{"compound": "claudetite II (As₂O₃)", "experiment": "density = 4020 kg/m³, or 4.02 g/cm³ (monoclinic (claudetite II))", "method": "r²SCAN+D4", "volumetric mass density [g/cc]": 3.92, "energy above the convex hull of competing phases [meV atom⁻¹]": 18}
{"compound": "CaAl2Si2-type BaMg₂As₂", "method": "GGA-PBE", "volumetric mass density [g/cc]": 4.07, "atomization energy per atom [eV per atom]": 3.13}
{"compound": "(Cl₂O)(Cl₂)₂·H₂O", "space_group": "P2₁", "method": "r²SCAN+D4", "volumetric mass density [g/cc]": 1.99, "energy above the convex hull of competing phases [meV atom⁻¹]": 112}
{"compound": "NaLiTe", "space_group": "P6₃/mmc", "method": "r²SCAN", "volumetric mass density [g/cc]": 3.51, "energy above the convex hull of competing phases [meV atom⁻¹]": 44, "atomization energy per atom [eV per atom]": 2.77}
{"compound": "NaGeB₃", "space_group": "R3̄m", "method": "r²SCAN", "volumetric mass density [g/cc]": 3.45, "energy above the convex hull of competing phases [meV atom⁻¹]": 12, "atomization energy per atom [eV per atom]": 4.81}
{"compound": "Rb₃TaTe₅", "space_group": "P6₃/m", "method": "r²SCAN+rVV10", "volumetric mass density [g/cc]": 5.51, "energy above the convex hull of competing phases [meV atom⁻¹]": 28, "atomization energy per atom [eV per atom]": 3.44, "electronic DOS g(E_F) [per eV per atom]": 0.44}
{"compound": "Cu₂MnGa", "space_group": "Fm3̄m", "method": "r²SCAN", "volumetric mass density [g/cc]": 8.09, "energy above the convex hull of competing phases [meV atom⁻¹]": 22, "atomization energy per atom [eV per atom]": 3.60, "electronic DOS g(E_F) [per eV per atom]": 0.31}
{"compound": "Li₂Cr₃RuO₈", "space_group": "P4₃32", "method": "r²SCAN+U", "volumetric mass density [g/cc]": 4.61, "energy above the convex hull of competing phases [meV atom⁻¹]": -9}
{"compound": "RbCuO", "space_group": "I4/mmm", "method": "GGA-PBE", "volumetric mass density [g/cc]": 4.00, "energy above the convex hull of competing phases [meV atom⁻¹]": -54, "atomization energy per atom [eV per atom]": 3.42}
{"compound": "Bi2TaO5F", "space_group": "Pc", "method": "r²SCAN", "volumetric mass density [g/cc]": 9.46, "energy above the convex hull of competing phases [meV atom⁻¹]": 0, "atomization energy per atom [eV per atom]": 5.33}
{"compound": "Rb2MoO4", "space_group": "Pnma", "experiment": "density = 3.831 g/cm³ (II, orthorhombic, Pmcn setting, X-ray powder diffraction)", "method": "r²SCAN+rVV10", "volumetric mass density [g/cc]": 3.99, "energy above the convex hull of competing phases [meV atom⁻¹]": 7, "atomization energy per atom [eV per atom]": 5.01}
{"compound": "In₂TiCl₆", "space_group": "Fm3̄m", "method": "GGA-PBE", "volumetric mass density [g/cc]": 3.25, "energy above the convex hull of competing phases [meV atom⁻¹]": -4, "atomization energy per atom [eV per atom]": 3.36}